Calculated properties

an N dangling bond (backed by two Si) near the interface of nitrided SiO2 on Si(110) (0.3 Å into the amorphous SiO2 from interface 2, total charge 0, reaction: N• + H2 → N-H + H) was studied in HSE06 hybrid DFT (remark: one path at one site in one model; the released atom ends up bonded, not free; not checked against measurements), where its barrier for the forward reaction equals 0.55 eV, its activation energy for the reverse reaction, E$_{a}$,r equals 1.64 eV and its reaction energy (negative = exothermic) equals -1.09 eV.
an unsaturated bond on a C atom bonded to three Si atoms, close to the interface of SiO$_{2}$ on the polar faces of 4H-SiC, model 3 (0.8 Å into the 4H-SiC from interface 2, the C face, (000-1), of 4H-SiC against SiO2, total charge 0, reaction: C• + H2 → C-H + H) was studied in r²SCAN+rVV10 (remark: one path at one site in one model; the same calculation in HSE06 missed its lab check), where its barrier for the forward reaction equals 0.06 eV, its activation energy for the reverse reaction, E$_{a}$,r equals 0.18 eV and its reaction energy (negative = exothermic) equals -0.12 eV.
a Si dangling bond (backed by three Si) near the interface of SiO2 on Si0.75Ge0.25(001) strained to Si (0.8 Å into the Si0.75Ge0.25 from interface 2, total charge 0, reaction: Si• + HF → Si-F + H) was studied in HSE06 hybrid DFT (remark: one path at one site in one model; the released atom ends up bonded, not free; not checked against measurements), where its barrier for the forward reaction equals 1.09 eV.
an O vacancy near the interface of amorphous SiO2 on amorphous InGaZnO4 (model 2) (3.4 Å into the amorphous InGaZnO4 from interface 2, total charge +2, reaction: H in the O vacancy + H on a nearby anion → the vacancy + H2) was studied in r2SCAN meta-GGA (remark: one path at one site in one model; not checked against measurements), where its barrier for the forward reaction equals 1.58 eV.
a near-interface N dangling bond with three Ga back bonds for Si$_{3}$N$_{4}$ on polar-oriented GaN (0.9 Å into the GaN from interface 2, the N face, (000-1), of GaN against Si3N4, total charge 0, reaction: N• + H2 → N-H + H) was studied in HISS (remark: one path at one site in one model; the released atom ends up bonded, not free; the start is hardly a minimum; not checked against measurements), where its barrier for the forward reaction equals 0.09 eV and its reaction energy (negative = exothermic) equals -1.11 eV.
Within r2SCAN meta-GGA, a near-interface Si DB (back bonds to 2 Si + 1 O) in HfO$_{2}$/SiO$_{2}$/Si(001) model 2 (0.5 Å into the Si from interface 1, the upper (001) face of Si against SiO2, total charge 0, reaction: Si• + H2 → Si-H + H) (remark: one path at one site in one model; the released atom ends up bonded, not free; the same calculation in HSE06 missed its lab check) is found to have a barrier for the forward reaction of 0.78 eV, an activation energy for the reverse reaction, E$_{a}$,r of 1.81 eV and a reaction energy (negative = exothermic) of -1.02 eV.